Calculated properties

Within r²SCAN, SrCa2Ge4 (Immm) is found to have a lightness (L*) of 66, a CIELAB a* of -1, a yellowness (b*) of -9 and a C* value in CIELAB color space of 9.
Within r²SCAN, Sn2Au2Pd (C2/c) is found to have a lightness (L*) of 87, a CIELAB a* of -1, a yellowness (b*) of 4 and a C* value in CIELAB color space of 4.
BiPd9Mg2 (P4/mmm) was studied in r²SCAN, where its lightness (L*) equals 83, its CIELAB a* equals 1, its yellowness (b*) equals 0.00 and its C* value in CIELAB color space equals 1.
Within r²SCAN, PtPdNi2Ge2 (P4mm) is found to have a lightness (L*) of 77, a CIELAB a* of -1, a yellowness (b*) of 5 and a C* value in CIELAB color space of 5.
Sn3Y4 (I-43d) was studied in r²SCAN, where its lightness (L*) equals 73, its CIELAB a* equals 1, its yellowness (b*) equals 7 and its C* value in CIELAB color space equals 7.
RhTi2Zr (Immm) was studied in r²SCAN, where its lightness (L*) equals 81, its CIELAB a* equals 0.00, its yellowness (b*) equals 7 and its C* value in CIELAB color space equals 7.
Within r²SCAN, W7Nb (P4/mmm) is found to have a lightness (L*) of 79, a CIELAB a* of 1, a yellowness (b*) of 3 and a C* value in CIELAB color space of 3.
Within r²SCAN, YRh5InAs2 (P4/mmm) is found to have a lightness (L*) of 83, a CIELAB a* of 1, a yellowness (b*) of 6 and a C* value in CIELAB color space of 6.
Within r²SCAN, ordered Ta0.5Nb0.5Zn (P4/mmm) is found to have a lightness (L*) of 74, a CIELAB a* of 3, a yellowness (b*) of -5 and a C* value in CIELAB color space of 6.
Pt2ScY (Amm2) was studied in r²SCAN, where its lightness (L*) equals 77, its CIELAB a* equals -3, its yellowness (b*) equals 2 and its C* value in CIELAB color space equals 4.
silver antimony ditelluride (P4/mmm) was studied in r2SCAN+rVV10, where its lightness (L*) equals 92, its CIELAB a* equals -4, its yellowness (b*) equals 16 and its C* value in CIELAB color space equals 16.
La2Rh3AuSb4 (P-4m2) was studied in r²SCAN, where its lightness (L*) equals 73, its CIELAB a* equals -3, its yellowness (b*) equals 4 and its C* value in CIELAB color space equals 5.
Y4SiN3 (P63/mmc) was studied in r²SCAN, where its lightness (L*) equals 66, its CIELAB a* equals 9, its yellowness (b*) equals 9 and its C* value in CIELAB color space equals 13.
Zn9PdRh2 (P4/mmm) was studied in r²SCAN, where its lightness (L*) equals 78, its CIELAB a* equals 10, its yellowness (b*) equals 17 and its C* value in CIELAB color space equals 20.
Within r²SCAN, Pt9Y2Ge (P4/mmm) is found to have a lightness (L*) of 79, a CIELAB a* of 0.00, a yellowness (b*) of -4 and a C* value in CIELAB color space of 4.
IrCoSc2 (P4/mmm) was studied in r²SCAN, where its lightness (L*) equals 72, its CIELAB a* equals 5, its yellowness (b*) equals -1 and its C* value in CIELAB color space equals 5.